Calculated properties

* otherwise hydrogen-saturated 2×1 silicon (001) surface, band of the bend of GeH bonded to Ge and two Si (2 modes per cell) at the reacting site after the step SiH4(g) → SiH3* + H* (at the two atoms of one dimer (bare Ge and bare Ge)), cell area 2.4 nm²: rev-vdW-DF2 (remark: the product may have lower forms) harmonic wavenumber (intensity-weighted mean) 540 cm-1